Mo at the (11-23)[1-100] symmetric tilt grain boundary in hcp Ru (substituting for Ru 2.6 Å from the boundary plane, one solute atom per 0.83 nm²) was studied in r2SCAN meta-GGA (remark: this method missed its lab check), where its segregation energy relative to a substitutional site in bulk Ru (negative = favorable segregation) equals -0.06 eV.